r2SCAN gives an O atom (neighbours Zn at 1.98 Å (which has 4 O), In at 2.08 Å (5 O), In at 2.13 Å (4 O), Ga at 2.32 Å (4 O); 2.23 Å from the defect) at an O vacancy (charge 0; the missing O was bonded to 1 In, 2 Ga and 1 Zn; nearest metals Ga at 1.5 Å, Ga at 1.7 Å, Zn at 2.2 Å, In at 2.4 Å and Ga at 3.5 Å) in amorphous InGaZnO4 (remark: not checked against measurements; a learned potential made the glass; with the core hole its sign may differ) an initial-state ΔBE(O 1s) vs. the O mean in the defect-free film of 0.50 eV and an O 1s BE shift (initial state only, same atom, defective minus pristine) of 0.72 eV.